Calculated properties

polar orthorhombic Hf0.5Zr0.5O2 (space group Pca2_1) with 3.12% of the cations replaced by Ba and 6.25% by Ta, at zero stress, single quasirandom Zr15Hf14Ta2BaO64 supercell without domain walls, tensor axes: 1 long axis, 3 along P (P = 0 in fluorite)
functional: PBEsol
remark: not checked against measurements
elastic constant C44: 82 GPa
elastic constant C55: 83 GPa
elastic constant C66: 118 GPa

polar orthorhombic Hf0.5Zr0.5O2 (No. 29) with 3.12% of the anions replaced by N and 1.56% of the O sites vacant to balance charge, (001) layer strained biaxially by -2%, random alloy modelled by a single Hf16Zr16O61N2 SQS, no domain walls, long axis as 1 and polarization direction as 3, fluorite taken as the nonpolar reference
functional: r2SCAN+rVV10
remark: not checked against measurements
elastic constant C44: 90 GPa
elastic constant C55: 100 GPa
elastic constant C66: 140 GPa

polar orthorhombic Hf0.25Zr0.75O2 with Si substituting for 3.12% of the cations, at zero stress, single quasirandom Zr24Hf7SiO64 supercell without domain walls, tensor axes: 1 long axis, 3 along P (P = 0 in fluorite)
functional: r2SCAN+rVV10
remark: not checked against measurements
elastic constant C44: 74 GPa
elastic constant C55: 76 GPa
elastic constant C66: 106 GPa

polar orthorhombic (Pca21) HfO2 with Y on 12.5% of the cation sites and Mo on 6.25% of the cation sites, stress-free, one quasi-random Hf26Y4Mo2O64 cell, single domain, axis 1 the long one and 3 along the polarization as counted from fluorite
functional: PBEsol
remark: not checked against measurements
elastic constant C44: 81 GPa
elastic constant C55: 72 GPa
elastic constant C66: 109 GPa